Pb$_5$Sn$_2$S$_5$Se$_2$ (R3m, #160) by GGA-PBEsol (remark: doubtful: the gap is so narrow that the bands may be crossed or inverted) → calculated direct gap E$_g$,dir 0.100 eV
SrSnHgO$_2$Cl$_2$ (Cm, #8) by r²SCAN (remark: without LO-TO splitting) → highest-frequency Γ mode without LO–TO splitting 558 1/cm